Simulation summary

Within r²SCAN+rVV10, gamma-GeTe (at 2 GPa) is found to have a density of states within about 0.4 eV of the Fermi level of 0.140 states/eV per atom.